First-principles data

When a-Al2O3-B2O3 (47 mol% B2O3, balance Al2O3) is calculated with r²SCAN (remark: a learned potential made the glass), the static dielectric constant ε_0 is 6.076. We ran r²SCAN on a-Ta2O5-HfO2-Y2O3-TiO2 (molar ratio 23.9:40.8:16.9:18.3) (remark: a learned potential made the glass) and found that its static dielectric constant ε_0 is 19.981. We ran r²SCAN on amorphous BaO-doped Ta2O5 (21.4 mol% BaO) (remark: a learned potential made the glass) and found that its static dielectric constant ε_0 is 17.236. When amorphous Sn73Ga17In10 oxide is calculated with r²SCAN (remark: a learned potential made the glass), the static dielectric constant ε_0 is 14.005. When a-SnO2-MgO (molar ratio 72:28) is calculated with r²SCAN (remark: a learned potential made the glass), the static dielectric constant ε_0 is 12.942. We ran r²SCAN on amorphous Sn37Zn34Si29 oxide (remark: a learned potential made the glass) and found that its static dielectric constant ε_0 is 10.108. When a-Si0.94Al0.06O0.27N1.14 is calculated with r²SCAN (remark: a learned potential made the glass), the static dielectric constant ε_0 is 8.064. When amorphous Hf67Lu18Ta9La6 oxide is calculated with r²SCAN (remark: a learned potential made the glass), the static dielectric constant ε_0 is 19.187. When a-Se74Ge14As12 is calculated with r²SCAN (remark: a learned potential made the glass), the static dielectric constant ε_0 is 7.861. When a-Si0.59Al0.22B0.19O0.74N0.71 is calculated with r²SCAN (remark: a learned potential made the glass), the static dielectric constant ε_0 is 6.409. We ran r²SCAN on a-SiO2-TiO2 (50 mol% TiO2, balance SiO2) (remark: a learned potential made the glass) and found that its static dielectric constant ε_0 is 9.041. When a-Te59Si22Ge19 is calculated with r²SCAN (remark: a learned potential made the glass), the static dielectric constant ε_0 is 15.000. When a-Hf0.89La0.11O1.8N0.09 is calculated with r²SCAN (remark: a learned potential made the glass), the static dielectric constant ε_0 is 21.278. We ran r²SCAN on a-Al2O3-HfO2 (molar ratio 48.1:51.9) (remark: a learned potential made the glass) and found that its static dielectric constant ε_0 is 12.325. We ran r²SCAN on a-Ge30Se30Te40 (remark: a learned potential made the glass) and found that its static dielectric constant ε_0 is 16.336. When a-Ge30Te27S22As21 is calculated with r²SCAN (remark: a learned potential made the glass), the static dielectric constant ε_0 is 16.787. When a-HfO2-La2O3-SiO2 (molar ratio 67.5:22.7:9.8) is calculated with r²SCAN (remark: a learned potential made the glass), the static dielectric constant ε_0 is 19.844. We ran r²SCAN on a-In2O3-GeO2-SnO2 (molar ratio 42.9:37.1:20) (remark: a learned potential made the glass) and found that its static dielectric constant ε_0 is 13.680. When a-SnO2-In2O3-GeO2-Ga2O3 (molar ratio 52.4:15.2:25.6:6.7) is calculated with r²SCAN (remark: a learned potential made the glass), the static dielectric constant ε_0 is 13.666. When a-La0.7Al0.23Hf0.07O1.17N0.24 is calculated with r²SCAN (remark: a learned potential made the glass), the static dielectric constant ε_0 is 24.309. We ran r²SCAN on amorphous GeO2/SiO2-doped ZnO (15 mol% GeO2 and 9 mol% SiO2) (remark: a learned potential made the glass) and found that its static dielectric constant ε_0 is 11.637. When a-Te72In16P12 is calculated with r²SCAN (remark: a learned potential made the glass), the static dielectric constant ε_0 is 30.987. When a-Si0.5Sr0.32Zr0.18O0.93N0.5 is calculated with r²SCAN (remark: a learned potential made the glass), the static dielectric constant ε_0 is 12.488. We ran r²SCAN on amorphous In88Sn7Si5 oxide (remark: a learned potential made the glass) and found that its static dielectric constant ε_0 is 14.544.